Q: What does RPBE molecular dynamics give for one impact of a neutral 5 eV H atom on reconstructed bare β-Si3N4(0001) (perpendicular impact, aimed 1.78 Å laterally from a N atom lying 0.8 Å beneath the top and 0.46 Å from a Si atom 1.9 Å beneath the top, 0 K slab) (remark: not checked against measurements; one trajectory, not a mean)?
A: The greatest depth of the H (below the host's highest atom, negative above it) is 1.00 Å and the greatest recoil energy of any of the slab's atoms is 0.20 eV.

Task: estimate the RPBE//r2SCAN+rVV10 result for the reaction O-H* + HfCl4 → O-HfCl3* + HCl (first ligand exchange) on hydroxylated α-Al2O3(1-102) with 4.1 terminal OH and 4.1 bridging OH per nm² (in-plane supercell area 1.22 nm²) (remark: r2SCAN+rVV10 missed its lab check on barriers).
Answer: transition-state energy (relative to the separated reactants) 0.28 eV

Q: What does PBE0-D3(BJ)/SMD//B3LYP-D4 give for the aqueous SiH2(GeH3)-GeH3 + HF2⁻ reaction (Si–Ge cleavage, SiGe cluster model) (extra explicit waters: 4, etchant: 1 M, mechanism: associative) (remark: this method missed its lab check; the change with temperature is unreliable; ωB97M-V's barriers for Ge and SiGe are far above those from measured etch rates)?
A: The log10 of the Eyring rate per bond in s⁻¹ (80 °C, 1 mol/L of etchant) is -2.0.

Q: What does r2SCAN+rVV10 give for a metal-ferroelectric-metal stack of (111)-oriented Pca2_1 Hf0.5Zr0.5O2 and Rh(111) electrodes at zero bias (6 cation planes thick, ordered alloy, fcc Rh strained to fit the film, abrupt single-domain model, polarization counted from cubic fluorite, with 1 O removed for each outermost cation at its top interface, polarized away from the top interface) (remark: not checked against measurements)?
A: The out-of-plane polarization in the film's middle as a share of the bulk's is 116 %.

Q: What does rev-vdW-DF2 give for solid Lu(C5H4SiMe3)3 (C5H4SiMe3 has SMILES C[Si](C)(C)c1cc[cH-]c1) (crystalline molecular solid, Pbca phase, Z = 8 per primitive cell) (remark: this method missed its lab check on differences between like compounds; this functional's sublimation energies depend on the pseudopotentials)?
A: The static sublimation energy (no vibrations) is 153.0 kJ/mol, the sublimation enthalpy at 298 K (estimated as the static energy minus 2RT) is 148.0 kJ/mol, the energy to separate the crystal into unrelaxed molecules is 164.9 kJ/mol and the energy change of a free molecule on relaxing from its shape in the crystal is -11.9 kJ/mol.

Q: What does rev-vdW-DF2//r2SCAN+rVV10 give for the reaction O(surface) + F2(g) → 2 F(surface) + 1/2 O2(g) on reconstructed fluorinated β-Ga2O3(010) with terminal and bridging F, after replacing 2.2 O per nm² by 2 F each (1.37 nm² slab cell) (remark: not checked against measurements; a rebuilt layer, which a real surface needn't reach)?
A: The mean reaction energy (from zero up to this coverage) is -3.82 eV.

Q: What does r2SCAN with HSE06 band edges give for a Ti interstitial defect in ordered In0.25Al0.75As (space group P-43m, No. 215) (chemically ordered alloy) (remark: a lower state may be missing; less sure for a partly filled d or f shell)?
A: The transition level above valence band (+2/+1) is 0.68 eV and the transition level below conduction band (+2/+1) is 1.47 eV.

Task: estimate the transition-state theory on r2SCAN+rVV10 result for the W monomer at an A step (square microfacet) on Ag(111) (remark: this method missed its lab check on barriers; the adatom is metastable, as it's lower once it enters or rearranges the surface; the prefactor is assumed, and may be tenfold off).
Answer: rate per path of descending the step by exchange (25 °C) 3.3e+10 s⁻¹